Computed values

NbRe4 (space group I4/mmm) | SevenNet-0 (machine-learned potential) | frequency of the lowest Γ-point optical mode (negative values denote imaginary frequencies): 67.63 cm^-1
skippenite (Bi2Se2Te) (space group R-3m), sheared by +3.6% between the [1-100] and [11-20] axes | HSE06+D3(BJ) | frequency of the lowest Γ-point optical mode (negative values denote imaginary frequencies): 44.56 cm^-1
LiNbO3-type ZnTiO3, (0001) in-plane biaxial strain of -3% | DFT (r2SCAN) | frequency of the lowest Γ-point optical mode (negative values denote imaginary frequencies): 141.1 cm^-1 | one-third of the trace of the high-frequency dielectric tensor: 5.493 | long-wavelength index of refraction (isotropic average): 2.344 | double refraction (ne − no): -0.078
CaCoRuGe2 (space group I-4m2) | optB88-vdW | frequency of the lowest Γ-point optical mode (negative values denote imaginary frequencies): 120.2 cm^-1